Calculated properties

Formula, Symmetry, Theory, Shear elastic modulus [GPa], Young's modulus of elasticity [GPa]
NdIr2B2, Fddd, r²SCAN, 57, 156